DFT results

[r2SCAN on HSE06 geometries] wurtzite GaN in P63mc, Ga-site Mn paired with N-site As, charge 0, spin 2, about C3v symmetry, nucleus: Mn with 3 N at 1.99 to 2.00 Å and 1 As at 2.31 Å, part of the defect and with the most spin (remark: transition-metal guests' couplings missed their lab check; the orbital term is left out, and may be large): A_iso(⁵⁵Mn) = -55.2 MHz, dipolar part T of the ⁵⁵Mn hyperfine interaction (A∥ = a_iso + 2T) = -25.1 MHz